Computed values

## amorphous Ga₂O₃ (a-Ga₂O₃), Ga atom (with a share of the trapped electrons; neighbours O at 1.90, 1.90 and 1.91 Å; nearest metal Ga at 2.41 Å; 1.65 Å from the defect) at an O vacancy holding one H (charge -1; as H on metal; the missing O was bonded to 3 Ga; nearest metals Ga at 1.7 Å, Ga at 1.7 Å, Ga at 2.0 Å, Ga at 3.3 Å and Ga at 3.3 Å)
r²SCAN ΔSCF results
remark: not checked against measurements; a learned potential made the glass; metals trap two of the electrons; without the cell's charged background, about 0.2 eV higher per unit of positive charge
Ga 2p BE shift vs. mean Ga BE of the defect-free film: -1.03 eV

## amorphous In-Ga oxide (In:Ga = 1:1), Ga atom (neighbours O at 1.84, 1.88 and 1.92 Å; H at 1.55 Å; nearest metal In at 3.02 Å; 1.55 Å from the defect) at interstitial H (charge -1; as H on metal; nearest metals Ga at 1.5 Å, In at 2.3 Å, Ga at 3.2 Å, In at 3.3 Å and Ga at 3.3 Å)
LAK ΔSCF on r²SCAN geometries results
remark: not checked against measurements; a learned potential made the glass; usually not the lowest form at this charge; without the cell's charged background, about 0.2 eV higher per unit of positive charge
Ga 2p BE shift vs. mean Ga BE of the defect-free film: -0.02 eV